Formula, Symmetry, Theory, Magnetic moment [μB/atom]
KLaPuCl6, P-31c, r²SCAN+U, 0.67
WCrIr6, P-6m2, r2SCAN meta-GGA, 0.17